Within r2SCAN ΔSCF on r2SCAN+rVV10 geometries, a C atom (in C2H5OSi; bonded to 3 H and C) of the adsorbed product of the step O-H* + (O)2Si(OEt)2* → (O)3Si(OEt)* + EtOH (earlier: Si(OEt)4 binds at O-H and loses OEt as EtOH, then the grafted group loses OEt as EtOH to another O-H) on amorphous SiO<sub>2</sub> bearing 4.1 OH groups per square nanometer (coverage 0.69 per nm²) (remark: not checked against measurements; one small patch, and a learned potential made the glass; the surface is metastable, as it has a lower form; the product may have lower forms) is found to have a core-level C 1s binding-energy shift relative to C bonded to 3 H and C in gaseous Si(OEt)4 of -0.10 eV, an initial-state part of the C 1s shift (relative to C bonded to 3 H and C in gaseous Si(OEt)4) of 0.26 eV and a final-state (screening) part of the C 1s shift (relative to C bonded to 3 H and C in gaseous Si(OEt)4) of -0.36 eV.